First-principles data

| formula | symmetry | method | Debye characteristic temperature from elastic data [K] |
|---|---|---|---|
| LiHf2Ti | P4/mmm | HISS | 283.4 |